According to PBE, a neutral yttrium vacancy in Mg2Y Laves phase (36-atom cell, Y-rich) (remark: doubtful: it includes the strain energy of another functional's geometry) has an E_form of 1.83 eV.